[rev-vdW-DF2] HI* on Rh(111) at an acac precoverage of 1.9 nm⁻², 1.57 nm² cell, acac: acetylacetonate: shortest bond from adsorbate I to surface Rh = 2.63 Å, I-H bond length within the adsorbate = 1.67 Å